DFT results

According to rev-vdW-DF2, the cleavage of the Al–N(CH₃)₂ bond in Al(N(CH₃)₂)(acac)* to form Al(acac)* and N(CH₃)₂* on Al/Ni-terminated NiAl(110) (acac: acetylacetonate) has a d_TS(Al-N), breaking bond of 4.06 Å, a modulus of the imaginary harmonic frequency of the transition structure on a rigid slab of 14 cm^-1, a net charge on the adsorbate at the saddle point (Bader partitioning) of 0.27 e and a zero-point energy correction to the forward activation energy of -0.05 eV. According to r2SCAN with spin–orbit coupling, ZrNiAl (P-62m, no. 189) (relaxed using the r2SCAN functional) has an average Fermi velocity of 3.97 ×10⁵ m/s. According to optB88-vdW//rev-vdW-DF2, atomic H adsorbate/CoSi₂(110) (mixed Co/Si termination) (remark: the same calculation in rev-vdW-DF2 missed its lab check) has an energy of formation from H₂(g) of -0.23 eV. At the ωB97M-V/C-PCM//B3LYP-D4 with no outer waters level, the aqueous half-reaction [MoO3(OH)]⁻ + H2O + H⁺ + e⁻ ⇌ [MoO(OH)4]⁻ (remark: the same calculation in ωB97M-V/SMD missed its lab check) shows a standard half-cell reduction potential versus SHE of 0.03 V. According to scalar-relativistic MP2, an isolated pair of neutral Ar and Pt atoms (lowest electronic state found, relative to the separate atoms) (remark: not checked against measurements) has an interaction energy at a separation of 0.9 Å of 228.5 eV. At the HSE06 on r2SCAN+rVV10 geometries level, a freestanding (100)-oriented nonpolar Pbcn ZrO₂ thin film with a thickness of 6 cation layers (indexed with a = 5.0 Å, b = 5.6 Å, c = 5.2 Å, clean slab biaxially strained by +1.5%) (remark: this method missed its lab check; the Pbcn crystal isn't quite a minimum; the k-mesh can miss a band edge) shows an ionization energy (IE) from the bulk VBM to the mean vacuum level of the two faces of 8.55 eV. At the transition-state theory on HSE06-D3(BJ)//r2SCAN+rVV10 level, the reaction MoOF5* + H2 → MoHOF4* + HF on amorphous TiO2 with 4.1 OH per nm², carrying the product of O-H* + MoF6 → O-MoF5* + HF (with that O pulled off the surface in the product's settled form) (surface cell area 1.46 nm², p = 10 Pa) (remark: not checked against measurements; one patch of a glass that a learned potential made; the adsorbed and transition states count from slightly different forms of the surface; the precursor's own reaction is doubtful; the reference surface relaxed to a lower form; the surface rearranged as it relaxed) shows an Arrhenius E_a of the reaction from the adsorbed state at 250 °C of 1.56 eV and a log10 of the rate constant from the adsorbed state in s⁻¹ at 250 °C of -5.8. At the HSE06 ΔSCF level, the mean line of the regular N atoms inside the GaN in a stack of Al₂O₃-on-GaN heterostructure with (0001) substrate orientation (remark: one small model of the interface; the glass has partly ordered) shows a nitrogen 1s core-electron binding energy (ref. GaN VBM, single-line experimental calibration) of 395.28 eV. According to harmonic transition-state theory on RPBE//rev-vdW-DF2, the reaction cyclo[CH(SiH3)CHCHCHCH]* → (Cp)* + SiH3* on Si-terminated tetragonal MoSi2(112) (remark: the surface itself rearranges; a much lower path may exist) has a log10 of the reverse reaction rate per site in s⁻¹ at unit coverages and 300 °C of -0.3. According to ωB97M-V/SMD//B3LYP-D4, the aqueous cleavage of the Si-O bond of SiF-O at a corner of the cage Si4O6, whose other corners bear H (a cluster model of SiO2) by water (microsolvated by 3 additional waters, in pure water, associative channel) (remark: this method missed its lab check; the change with temperature is unreliable) has a Gibbs free energy barrier at 80 °C (largest rise from the reactants or any preceding minimum) of 38.1 kJ mol⁻¹, a lg(k/s⁻¹) per bond from Eyring theory in pure H2O at 80 °C of 7.2, a Gibbs free energy barrier at 160 °C (largest rise from the reactants or any preceding minimum) of 50.5 kJ mol⁻¹ and a lg(k/s⁻¹) per bond from Eyring theory in pure H2O at 160 °C of 6.9. At the HSE06 on r2SCAN geometries level, an O atom (bonded to 2 In and 1 Ga; 3.40 Å from the defect) at an O vacancy holding one H (charge +1; as H on metal; the missing O was bonded to 2 In and 2 Zn; nearest metals In at 1.9 Å, In at 2.4 Å, Zn at 2.8 Å, Zn at 2.8 Å and Zn at 3.0 Å) in a-InGaZnO₄ cooled at a rate of 270 × 10¹² K/s (remark: such values missed their lab check; a learned potential made the glass) shows an oxygen-17 quadrupolar coupling C_Q of 5.04 MHz. At the LAK on r2SCAN geometries level, an O atom (neighbours Ga at 1.86 Å (which has 5 O), Ga at 1.89 Å (3 O), Ga at 1.99 Å (5 O); 3.02 Å from the defect) at an O vacancy (charge +1; the missing O was bonded to 3 Ga; nearest metals Ga at 1.9 Å, Ga at 2.0 Å, Ga at 2.5 Å, In at 3.2 Å and Ga at 3.3 Å) in amorphous indium gallium oxide with an atomic In:Ga ratio of 1:2 (remark: not checked against measurements; a learned potential made the glass; it may ionize in a larger cell; this form is never the stable one in HSE06) shows an isotropic ¹⁷O hyperfine constant a_iso of -67.9 MHz, a principal value of A(¹⁷O) with the smallest magnitude of -57.1 MHz, a ¹⁷O HFC tensor principal value of intermediate magnitude of -57.3 MHz and an oxygen-17 principal hyperfine parameter A of largest magnitude of -89.3 MHz. At the PBEsol + Boltzmann transport with a constant mean free path level, Heusler YAg₂In (relaxed using the r2SCAN functional) (remark: not checked against measurements) shows a transverse orbital magnetoresistance Δρ/ρ at Bλ = 100 T nm (averaged over three axes) of 1.5 %, a transverse orbital magnetoresistance Δρ/ρ at Bλ = 1000 T nm (averaged over three axes) of 53 %, an orbital Δρ/ρ (B ∥ I, three-axis average, Bℓ = 100 T nm) of 0.85 % and an orbital Δρ/ρ (B ∥ I, three-axis average, Bℓ = 1000 T nm) of 14 %. According to PBE0-D3(BJ)//ωB97X-D3(BJ), dissociative electron ionisation of an isolated GeI₄ molecule into GeI₃⁺, atomic iodine and 2 outgoing electrons (remark: not checked against measurements) has a thermochemical threshold at 0 K of 9.91 eV. According to hybrid DFT (HSE06), an O atom (bonded to 1 Al at 1.75 Å and 2 Hf at 2.08 to 2.13 Å; 2.1 Å from the defect's centre; 0.6 Å into the amorphous Al2O3 from the interface) at an O vacancy (charge +2; 1.9 Å into the amorphous Al2O3 from the interface) in a stack of a-HfO₂/a-Al₂O₃ stack (remark: one small model of the interface; includes a wider rearrangement of the stack) has a ground-state O partial charge from intrinsic atomic orbitals of -0.81 e. According to r2SCAN+rVV10, a slab model of the tetragonal HfO₂ (101) surface (P42/nmc, free-standing, 5 cation layers) (bare surfaces, 2 × 1 lateral supercell, indices for lattice parameters 3.6, 3.6 and 5.2 Å) (remark: not checked against measurements; the k-mesh can miss a band edge) has a bulk-referenced electron affinity (average of the two surfaces) of 2.50 eV. At the r2SCAN+rVV10//rev-vdW-DF2 level, SiCl2 adsorbed on Si-terminated TaSi2(10-12) (remark: the same calculation in rev-vdW-DF2 missed its lab check) shows an adsorption energy E_ads (negative = bound) of -2.32 eV and a formation energy relative to HCl(g), SiH₄(g) and H₂(g) of -2.23 eV. At the LAK level, a stack of amorphous SiO2 between Ru(0001) electrodes with 1.1 more O per nm² (remark: one small model of the interface) shows an excess Bader electrons on the electrode per unit interface area of -1.67 per nm². At the a collision-limit estimate on ωB97M(2)//PBE0-D3(BJ) level, the gas-phase reaction Cu(tfac) → Cu + tfac (tfac: trifluoroacetylacetonato) (remark: not checked against measurements) shows an upper-limit estimate of log10(k_∞ / s⁻¹) at T = 200 °C of -22.6, an upper-limit estimate of log10(k_∞ / s⁻¹) at T = 300 °C of -15.7 and an upper-limit estimate of log10(k_∞ / s⁻¹) at T = 400 °C of -10.8. According to HSE06 on r2SCAN geometries, an In atom (bonded to 5 O; to 6 O without the defect; 3.84 Å from the defect) at an O vacancy holding one H (charge -1; as H on metal; the missing O was bonded to 2 In and 1 Ga; nearest metals Ga at 1.5 Å, In at 1.7 Å, In at 2.3 Å, Ga at 3.8 Å and In at 3.9 Å) in amorphous In-Ga-Zn-O (In:Ga:Zn = 2:1:1) (remark: such values missed their lab check, which had only other elements; a learned potential made the glass; metals trap two of the electrons, and in HSE06 such forms are almost never as stable as charge +1) has a QCC C_Q for In-115 of 285 MHz. At the r2SCAN+rVV10//rev-vdW-DF2 level, the reaction Ir(acac)(CO)2* → Ir(acac)(CO)* + CO* on Ir(111) precovered with 6.2 CH3 per nm² (1.61 nm² cell, acac: acetylacetonate) (remark: the same calculation in rev-vdW-DF2 missed its lab check on clean surfaces' barriers) shows a forward barrier E_a,fwd, referenced to the adsorbed reactant of 0.44 eV, a saddle-point energy with respect to the gaseous reactant of -1.92 eV and a ΔE_TS relative to the clean surface (gas-phase reference for both) of 1.30 eV. According to rev-vdW-DF2//r2SCAN+rVV10, the reaction [C6H6N]* + HfCp2Cl2 → Cl* + [C6H6N]Hf(C5H5)2Cl (HfCp2Cl2 = dichlorobis(cyclopentadienyl)hafnium) at a full inhibitor layer of aniline (bound by aniline → C6H6N* + ½ H2; 5.4 per nm²), less one molecule per cell, on clean (111) facet of Cu (lateral cell area: 1.48 nm²) (remark: not checked against measurements; a surface atom is drawn up, over an unknown barrier) has a reaction energy from the separated reactants to the adsorbed products of 0.90 eV and a ΔE_rxn (separated reactants → separated products) of 2.09 eV. At the r2SCAN-D4//ωB97X-D3(BJ) level, the gas-phase ion-pair formation e⁻ + SiMe2(OMe)2 → SiMe(OMe)2⁺ + CH3⁻ + e⁻ (remark: not checked against measurements) shows a thermochemical threshold at 0 K of 9.93 eV. According to RPBE, a regular Ge-Ge bond near the interface of nitrided GeO2 on Ge(001) (1.1 Å into the Ge from interface 2, total charge 0, reaction: among the atoms of Ge-Ge + HF, a step that breaks Ge-Ge and F-H and forms Ge-H, Ge-H and Ge-F) (remark: one path at one site in one model; not checked against measurements) has an energy of the initial state with respect to the neutral site plus free HF of 0.55 eV and a FS energy referenced to the separated reactants, neutral site and gas-phase HF of 1.24 eV.